Simulation summary

Q: What does PBEsol give for Ca3GeO5 (P-43m)?
A: The elastic stiffness constant C44 is 46.43 GPa, the Poisson's ratio from the Hill-averaged bulk and shear moduli is 0.361, the longitudinal sound velocity v_l (polycrystalline) is 6.402 km s⁻¹, the polycrystalline shear wave velocity is 2.987 km s⁻¹ and the Debye temperature (elastic) is 413.3 K.